Compound; Space group; Functional; Lattice thermal conductivity κ_a at 300 K from r2SCAN BTE calculations [W/m·K]; κ_L along b at 300 K (r2SCAN, phonon BTE) [W/m·K]; c-axis κ_lat at 300 K from first-principles Boltzmann transport (r²SCAN) [W/m·K]; MFP below which phonons contribute 50% of κ_lat at 300 K (r²SCAN, BTE) [nm]; Lattice contribution to the thermal conductivity at 300 K (directional average, single isotope per element, r2SCAN + BTE) [W/m·K]; Four-phonon (4ph) share of scattering among the phonons responsible for heat transport at 300 K from the Peierls–Boltzmann equation in r2SCAN [%]
Na₂PdO₂; Immm; r2SCAN+rVV10; 48.09; 12.70; 8.98; 49.4; 23.83; 12.3